Computed values

r2SCAN+rVV10 predicts that a substrate-free Hf₀.₅Zr₀.₅O₂ film 8 cation layers thick, cut parallel to the (210) plane of the antipolar Pbca crystal (indexed on a 10.0 × 5.2 × 5.1 Å cell, Hf and Zr in alternate planes, bare) (remark: not checked against measurements) has a surface stress along the cell's 5.06 Å edge (positive if tensile) of -2.78 N/m, a surface stress perpendicular to the cell's 5.06 Å edge (positive if tensile) of 0.69 N/m and a magnitude of the shear surface stress along the cell's 5.06 Å edge of 0.00 N/m.

r2SCAN+rVV10 gives a free-standing (101) film of 12 cation layers cut from polar orthorhombic (Pca21) ZrO2 (polar axis c, with 1 × (OH⁻ added on the positive face and H⁺ added on the negative face) per 37 Å² cell) (remark: not checked against measurements) a surface stress along the cell's 5.06 Å edge (positive if tensile) of 0.66 N/m, a surface stress perpendicular to the cell's 5.06 Å edge (positive if tensile) of 5.17 N/m and a magnitude of the shear surface stress along the cell's 5.06 Å edge of 1.34 N/m.